Computed values

Formula	Symmetry	Theory	Result	experiment
UPb	I4_1/amd, #141	r²SCAN	U 6d projected DOS at the Fermi level (states/eV per U atom) 0.68; U 5f projected DOS at the Fermi level (states/eV per U atom) 0.82; Pb 6s projected DOS at the Fermi level (states/eV per Pb atom) 0.034; Pb 6p projected DOS at the Fermi level (states/eV per Pb atom) 0.36	-
Cm2Sn2O7	Fd-3m, #227	r²SCAN	calculated energy band gap 2.30 eV	-
MnRh2Te2Se2	C2/m, #12	r²SCAN	average QTAIM atomic volume of Mn 12.1 Å³; average QTAIM atomic volume of Rh 16.9 Å³; average QTAIM atomic volume of Te 28.4 Å³; average QTAIM atomic volume of Se 24.3 Å³	-
Li4PtGaO6	C2, #5	r²SCAN	second-order elastic constant C46 -14.4 GPa	-
V2OF5	P1, #1	HSE06	calculated energy band gap 2.83 eV	-
Na2ZnSi3O8	P21	r²SCAN	G-modulus 33.6 GPa; tensile modulus 82.8 GPa; ν 0.23; volumetric mass density 3.04 g/cm³; B 50.2 GPa; A^U 0.70	density 2.94 g/cm³ (monoclinic, single crystal)
AgRuF5	C2/c	r²SCAN shifted to the HSE06 gap	RI at 589 nm (along b) 1.89; n (λ = 589 nm, E at 17° to a) 1.96; principal refractive index at 589 nm (axis inclined 20° to c) 2.12	-
Ag3Zn7Ga	P3m1, #156	r²SCAN	Ag 4d orbital occupancy per atom 9.8; occupied Ag 4d band center relative to the Fermi level -5.33 eV; Zn 3d orbital occupancy per atom 10; occupied Zn 3d band center relative to the Fermi level -7.88 eV; Ga 4s orbital occupancy per atom 1.6; occupied Ga 4s band center relative to the Fermi level -6.91 eV	-
AgCu3F9	P2_1/m, #11	r²SCAN	saturation magnetization 0.12 T; spin polarization ratio at the Fermi level -60 %	-
Ba3GeO5	P4/ncc	r²SCAN	valence-band separation Ev1 − Ev2 0.00 eV	-
SmIr4B4	P4_2/n, #86	r²SCAN	dNN(B–B) 1.85 angstrom; shortest Ir–B distance 2.09 angstrom; shortest Sm–B distance 2.89 angstrom	-
NaCrVSe4	Pm, #6	r²SCAN	average net Bader charge per Na atom 0.86 e; average net Bader charge per Cr atom 1.24 e; average net Bader charge per V atom 1.45 e; average net Bader charge per Se atom -0.89 e	-
K4Ti4OI12	Cm, #8	r²SCAN+U+rVV10	K 3p orbital occupancy per atom 6.0; K 3p-band center vs. VBM (occupied states) -13.90 eV; Ti 3d orbital occupancy per atom 2.5; Ti 3d-band center vs. VBM (occupied states) -1.64 eV; O 2p orbital occupancy per atom 5.0; O 2p-band center vs. VBM (occupied states) -5.18 eV	-
CaLaPd4Al2	P-6m2, #187	r²SCAN	lightness (L*) 76; CIELAB a* (+ red, − green) 10; colour coordinate b* 11; chroma C* 15	-
NaBaBiZrO6	F-43m, #216	r²SCAN	calculated spin-orbit-corrected direct band-gap energy 2.05 eV	-
ScHf2Sn	Cmcm, #63	r²SCAN	total DOS at the Fermi energy calculated with SOC 0.55 per eV per atom	-